* ordered Si0.5Ge0.5 in R3m, no. 160, neutral Ge vacancy (next to 4 Si), supercell size: 32 atoms, chemical potential limit: Ge-rich: SevenNet-0 (machine-learned potential) defect formation energy 2.3 eV
* ordered YSc0.5In0.5N2 in C2/m, no. 12, neutral Cu interstitial, supercell size: 32 atoms, reference: pure elements: MACE-MPA-0 (machine-learned potential) defect formation energy 4.0 eV
* LiMnAs in P4/nmm, no. 129, neutral C interstitial, supercell size: 24 atoms, reference: pure elements: r2SCAN (remark: doubtful: it includes the strain energy of another functional's geometry) defect formation energy 2.5 eV
* cubic Laves phase NaPt2, neutral Na vacancy, supercell size: 24 atoms, chemical potential limit: Pt-rich: SevenNet-0 (machine-learned potential) defect formation energy 1.1 eV
* Au2InSnSb2 in R3m, neutral Au-on-Sn antisite, 24-atom cell, from the pure elements: PBE defect formation energy 0.1 eV
* RhAl3 in Pm-3m, no. 221, neutral Al vacancy, supercell size: 32 atoms, chemical potential limit: Al-rich: PBEsol defect formation energy 0.3 eV
* In6P3AsSb2 in P3m1, no. 156, neutral Sb on the In site (site 6 of 6), supercell size: 36 atoms, reference: pure elements: PBE (remark: doubtful) defect formation energy 1.5 eV
* Ge3Si5 in C2/c, neutral Si vacancy (site 2 of 3), 32-atom cell, Si-rich: PBE defect formation energy 3.0 eV
* MoSTe in P-3m1, no. 164, neutral Te on the Mo site, 24-atom supercell, +3% in-plane biaxial strain, (0001)-oriented in the ordered crystal's frame, pure-element reservoirs: MACE-MPA-0 (machine-learned potential) (remark: doubtful: it includes the strain energy of another functional's geometry) defect formation energy 3.8 eV
* ordered Ga0.5In0.5Sb in P3m1, no. 156, neutral Sb on the In site, supercell size: 36 atoms, reference: pure elements: PET-OMat-S (machine-learned potential) defect formation energy 1.1 eV
* LiNiP2O7 in C2, no. 5, neutral O vacancy (site 2 of 4), supercell size: 33 atoms, reference: pure elements: r2SCAN defect formation energy 0.7 eV
* Pt3S2Se4 in P-3m1, neutral Pt-on-Se antisite (site 2 of 2), 36-atom cell, from the pure elements: r²SCAN+D3(BJ)-ATM (remark: doubtful: it includes the strain energy of another functional's geometry) defect formation energy 0.9 eV
* MgAl2 in P-3m1, no. 164, neutral Mg self-interstitial, supercell size: 24 atoms, chemical potential limit: Al-rich: r2SCAN (remark: doubtful: it includes the strain energy of another functional's geometry) defect formation energy 3.2 eV
* ordered Hf0.5Zr0.5 in P-6m2, no. 187, neutral Hf vacancy, supercell size: 36 atoms, chemical potential limit: Hf-rich: PBE defect formation energy 2.2 eV
* Ca2NI in R-3m, no. 166, neutral Ca vacancy, supercell size: 28 atoms, reference: pure elements: r2SCAN (remark: doubtful: it includes the strain energy of another functional's geometry) defect formation energy 5.0 eV
* hcp Mg in P63/mmc, neutral Mg vacancy, 36-atom cell, from the pure elements: vdW-DF (remark: doubtful: it includes the strain energy of another functional's geometry) defect formation energy 0.7 eV [expt.: Mg (hcp, P63/mmc): vacancy formation energy = 0.89 eV]
* ordered NbS0.5Se1.5 in P-6m2, no. 187, neutral S on the Se site (site 1 of 3), supercell size: 36 atoms, reference: pure elements: optB88-vdW (remark: doubtful: it includes the strain energy of another functional's geometry) defect formation energy -0.7 eV
* ordered Mo0.75W0.25S2 in Imm2, no. 44, neutral Mo self-interstitial, supercell size: 24 atoms, reference: pure elements: rVV10 (remark: doubtful: the cells may differ in a second way, such as a distortion that only some of them made, so their differences needn't come from the stated change) defect formation energy 2.6 eV
* ordered Hf0.25Zr0.75N in Pm-3m, no. 221, neutral Hf on the Zr site, supercell size: 32 atoms, reference: pure elements: MACE-MPA-0 (machine-learned potential) defect formation energy -0.2 eV
* PtSeTe in P3m1, no. 156, neutral Se on the Te site, supercell size: 27 atoms, reference: pure elements: PBE (remark: doubtful: it includes the strain energy of another functional's geometry) defect formation energy -0.2 eV
* K2NaNb3O9 in P3m1, neutral O vacancy (site 3 of 3), 30-atom cell, from the pure elements: PBE defect formation energy 4.9 eV
* ordered Hf0.25Zr0.75O2 in Amm2, no. 38, neutral O vacancy (site 1 of 6), supercell size: 24 atoms, reference: pure elements: PBE defect formation energy 5.9 eV
* ScAl2N3 in P3m1, neutral N vacancy (next to 1 Al and 3 Sc), 24-atom cell, from the pure elements: PBE (remark: doubtful: it includes the strain energy of another functional's geometry) defect formation energy 4.1 eV
* NbW3S7Se in P3m1, no. 156, neutral S on the W site (site 3 of 3), supercell size: 36 atoms, reference: pure elements: r²SCAN+D3(BJ) defect formation energy 5.7 eV
* ZrMo2 Laves phase, neutral B interstitial, supercell size: 24 atoms, chemical potential limit: Zr-rich: LDA (remark: doubtful: it includes the strain energy of another functional's geometry) defect formation energy 0.9 eV
* Zr4Al3 in Cmmm, no. 65, neutral Zr vacancy (8-fold site), supercell size: 28 atoms, chemical potential limit: Al-rich: LDA (remark: doubtful: it includes the strain energy of another functional's geometry) defect formation energy 2.1 eV
* ordered Cd0.5Zn0.5WO4 in P2, no. 3, neutral W vacancy (6-fold site), supercell size: 24 atoms, reference: pure elements: PBEsol defect formation energy 17.1 eV
* ordered W0.25Mo0.75Te2 in P-6m2, no. 187, neutral Te vacancy (site 1 of 4), supercell size: 36 atoms, reference: pure elements: r2SCAN (remark: doubtful: it includes the strain energy of another functional's geometry) defect formation energy 1.9 eV
* Ba3ZrHf2O9 in P4/mmm, no. 123, neutral Ba vacancy (site 1 of 2), supercell size: 30 atoms, reference: pure elements: PBE (remark: doubtful: it includes the strain energy of another functional's geometry) defect formation energy 8.3 eV
* Na3OCl in Pm-3m, no. 221, neutral Cl vacancy, supercell size: 40 atoms, reference: pure elements: RPBE+D3 (remark: doubtful: it includes the strain energy of another functional's geometry) defect formation energy 5.2 eV
* SnGe2 in P3m1, neutral Sn vacancy (site 2 of 2), 24-atom cell, Ge-rich: TPSS (remark: doubtful: it includes the strain energy of another functional's geometry) defect formation energy 1.6 eV
* CoNiSi4 in Pmmn, no. 59, neutral Si on the Ni site, supercell size: 24 atoms, reference: pure elements: PBEsol defect formation energy 3.2 eV